{"compound": "methylated amorphous SiO2 with 2.8 Si-CH3/nm² and 1.4 OH/nm² (model of SiOCH)", "system": "tricarbonyl(trimethylenemethane)ruthenium adsorbed on a full inhibitor layer of (dimethylamino)trimethylsilane (bound by SiMe3(NMe2) + H* → SiC3H9* + C2H7N; 0.7 per nm²), 1.45 nm² of surface per supercell", "method": "optB88-vdW//r2SCAN+rVV10", "remark": "not checked against measurements; one patch of a glass that a learned potential made; the slab may have a lower form", "molecular ΔE_ads (negative for binding) [eV]": -0.74}
{"compound": "non-crystalline Ta2O5 with 4.7 surface OH groups per square nanometer", "system": "trimethoxy(propyl)silane adsorbed, 1.27 nm² of surface per supercell", "method": "HSE06-D3(BJ)//r2SCAN+rVV10", "remark": "not checked against measurements; one patch of a glass that a learned potential made; the slab has a lower form", "molecular ΔE_ads (negative for binding) [eV]": -1.70}
{"compound": "non-crystalline HfO2 with 6.7 surface OH groups per square nanometer", "system": "H2O adsorbed on a full inhibitor layer of aniline (bound by aniline + OH* → C6H6N* + H2O; 4.2 per nm²), 1.19 nm² of surface per supercell", "method": "r2SCAN+rVV10", "remark": "this method missed its lab check on layers' densities and losses; one patch of a glass that a learned potential made", "molecular ΔE_ads (negative for binding) [eV]": -1.05}
{"compound": "bare tungsten(110)", "system": "(cyclopentadienyl)tris(dimethylamido)hafnium adsorbed on a full inhibitor layer of hexanethiol (bound by HexSH → C6H13S* + ½ H2; 6.1 per nm²), less one molecule per cell,, 1.48 nm² of surface per supercell", "method": "optB88-vdW//r2SCAN+rVV10", "remark": "not checked against measurements; the reference layer relaxed to a lower form", "molecular ΔE_ads (negative for binding) [eV]": -1.04}
{"compound": "bare Ru(0001)", "system": "tetrakis(tert-butoxo)hafnium adsorbed on a full inhibitor layer of acetic acid (bound by AcOH → C2H3O2* + ½ H2; 7.6 per nm²), less one molecule per cell,, 1.57 nm² cell", "method": "rev-vdW-DF2//r2SCAN+rVV10", "remark": "not checked against measurements", "molecular ΔE_ads (negative for binding) [eV]": -0.61}
{"compound": "non-crystalline TiO2 with 4.1 surface OH groups per square nanometer", "system": "bis(ethylcyclopentadienyl)ruthenium adsorbed on a full inhibitor layer of 3-hexyne (bound by hexyne + H* → C6H11*; 2.7 per nm²), 1.46 nm² of surface per supercell", "method": "r2SCAN+rVV10", "remark": "not checked against measurements; one patch of a glass that a learned potential made", "molecular ΔE_ads (negative for binding) [eV]": -0.68}
{"compound": "NH2/NH-terminated amorphous Si3N4 (4.3 NH2/nm², 4.3 NH/nm²)", "system": "MoO2Br2 adsorbed on a full inhibitor layer of acetic acid (bound by AcOH + NH2* → C2H3O2* + NH3; 4.3 per nm²), 1.16 nm² of surface per supercell", "method": "HSE06-D3(BJ)//r2SCAN+rVV10", "remark": "not checked against measurements; one patch of a glass that a learned potential made; the slab has a lower form", "molecular ΔE_ads (negative for binding) [eV]": -1.14}
{"compound": "bare Mo(110)", "system": "(ethylcyclopentadienyl)(pyrrolyl)ruthenium adsorbed, 1.12 nm² cell", "method": "optB88-vdW//r2SCAN+rVV10", "remark": "not checked against measurements; the adsorbed molecule has a nearly broken bond", "molecular ΔE_ads (negative for binding) [eV]": -4.12}
{"compound": "hydroxylated m-ZrO2(-111), bridging OH coverage 4.5 nm⁻²", "system": "H2 adsorbed on a full inhibitor layer of acetic acid (bound by AcOH + OH* → C2H3O2* + H2O; 4.5 per nm²), 1.33 nm² of surface per supercell", "method": "r2SCAN+rVV10", "remark": "this method missed its lab check on layers' densities and losses", "molecular ΔE_ads (negative for binding) [eV]": -0.22}
{"compound": "Si(100)-(2×1), with one H on each dimer atom", "system": "(2,4-dimethylpentadienyl)(ethylcyclopentadienyl)ruthenium adsorbed, 1.18 nm² cell", "method": "HSE06-D3(BJ)//r2SCAN+rVV10", "remark": "not checked against measurements; crowded by its periodic images", "molecular ΔE_ads (negative for binding) [eV]": -0.79}
{"compound": "bare copper(111)", "system": "tetrakis(dimethylamido)hafnium adsorbed on a full inhibitor layer of 1-octanethiol (bound by OctSH → C8H17S* + ½ H2; 6.1 per nm²), 1.48 nm² of surface per supercell", "method": "r2SCAN+rVV10", "remark": "not checked against measurements", "molecular ΔE_ads (negative for binding) [eV]": -0.49}
{"compound": "clean TiN(100) surface", "system": "(2,4-dimethylpentadienyl)(ethylcyclopentadienyl)ruthenium adsorbed on a full inhibitor layer of aniline (bound by aniline → C6H6N* + ½ H2; 4.5 per nm²), 1.78 nm² of surface per supercell", "method": "optB88-vdW//r2SCAN+rVV10", "remark": "not checked against measurements; its electronic state is in doubt", "molecular ΔE_ads (negative for binding) [eV]": -0.70}
{"compound": "non-crystalline Al2O3 with 7.2 surface OH groups per square nanometer", "system": "MoO2Cl2 adsorbed on a full inhibitor layer of CF3C2H4SH (bound by CF3C2H4SH + OH* → C3H4SF3* + H2O; 2.7 per nm²), 1.11 nm² of surface per supercell", "method": "ωB97M-V//r2SCAN+rVV10", "remark": "not checked against measurements; one patch of a glass that a learned potential made; the slab has a lower form", "molecular ΔE_ads (negative for binding) [eV]": -1.35}